Computed values

compound & system & method & remark & E$_{seg}$ at the most stable site (reference: most stable site in bulk Mo, negative = bound) [eV] \\
\hline
Ni at the symmetric Σ9 (221)[1-10] tilt GB in Mo (bcc) & with 1.12 solute atoms per square nanometre & DFT-r2SCAN & this method missed its lab check & -2.02 \\